Simulation summary

amorphous Ga2O3 (a-Ga2O3), O atom (bonded to 3 Ga; 3.24 Å from the defect) at interstitial H (charge +1; as a hydroxyl; nearest metals Ga at 2.3 Å, Ga at 2.4 Å, Ga at 2.4 Å, Ga at 2.8 Å and Ga at 3.0 Å) by HSE06 on r²SCAN geometries (remark: such values missed their lab check; a learned potential made the glass) => oxygen-17 quadrupolar coupling C_Q 6.12 MHz
the reaction BHF* → BH* + F* on Mo(110) by RPBE//rev-vdW-DF2 => activation energy (Ea) relative to the adsorbed reactant state 1.29 eV
gas-phase ion-pair formation e⁻ + Nb(NtBu)Br3 → NbBr3⁻ + NtBu⁺ (rearranged) + e⁻ by r²SCAN-D4//ωB97X-D3(BJ) (remark: not checked against measurements; the double hybrid and the other functionals disagree) => thermodynamic threshold (T = 0 K) 9.29 eV
CdLa2Rh2 (P4/mbm), r2SCAN structure by HSE06 => vF (Fermi-surface average) 4.37 ×10⁵ m/s